A Fe substitutional on Ir in D019 WIr3 (1 out of 18) was studied in optB86b-vdW, where its density of states within about 0.4 eV of the Fermi level equals 0.583 states/eV per atom, its spin polarisation near the Fermi level equals 3.20 %, its net spin moment of the cell equals 0.742 μB and its largest spin moment on one atom equals 0.988 μB.
The (010) surface of Cu2CdGeSSe3 [Cm, No. 8] (4.0 Å thick film) was studied in HSEsol, where its computed band gap equals 2.6 eV.
CsTlCu2Ti2Se6 [Pm, No. 6] was studied in PET-OMAD-S (machine-learned potential), where its volume equals 23 Å³ per atom.
Within DFT (r2SCAN), a neutral S vacancy defect in Al2SSe2 [Imm2, No. 44] (45 atoms per supercell, pure elements as reference) is found to have a formation energy of 2.8 eV.
Within rev-vdW-DF2, the (100) surface of SrRhGa3 [I4mm, No. 107] (6.5 Å thick film) is found to have a density of states within about 0.2 eV of the Fermi level of 0.662 states/eV per atom.
Within hybrid DFT (HSE06), Zr3InN [Cmcm, No. 63] is found to have a density of states within about 0.4 eV of the Fermi level of 0.418 states/eV per atom.
CuCd2GaTe4 [I-42m, No. 121] was studied in DFT (r2SCAN), where its formation energy equals -0.4 eV per atom.
Within MACE-MPA-0 (machine-learned potential), the (10-10) surface of Y3Ni2CuAl3 [P-62m, No. 189] (6.0 Å thick film) is found to have a surface energy of 1.3 J/m².
Ca2NbN3 [C2/c] was studied in hybrid DFT (HSE06), where its computed band gap equals 2.1 eV.
Within DFT (PBEsol), an ultrathin sheet of In2Ga2S3Se (remark: doubtful) is found to have an electron affinity of 4.3 eV.
Within DFT (PBEsol), the (111) surface of Y2FeGa6 [Fm-3m, No. 225] (4.9 Å thick film) is found to have a magnetic moment of 0.2 μB per atom.
Within rVV10, an ultrathin sheet of SnTeS4 [Pmn21, No. 31] (layer count 2) is found to have a cleavage energy of 0.4 J/m².
A Ti substitutional on Zr in Zr6PtPd [Pm-3, No. 200] (1 out of 24) was studied in DFT (PBEsol), where its density of states within about 0.4 eV of the Fermi level equals 1.119 states/eV per atom.
The (100) surface of In3Al2P4As [Imm2, No. 44] (8.1 Å thick film) was studied in hybrid DFT (HSE06), where its computed band gap equals 1.9 eV.
A neutral Y-on-Mg antisite in MgY3Zn4 [R-3m] (32-atom cell, from the pure elements) was studied in r2SCAN+SOC (remark: doubtful: it includes the strain energy of another functional's geometry), where its formation energy equals -0.1 eV.
Bi2SO6 [C2/c, No. 15] was studied in TM (remark: doubtful: it includes the strain energy of another functional's geometry), where its formation energy equals -1.5 eV per atom.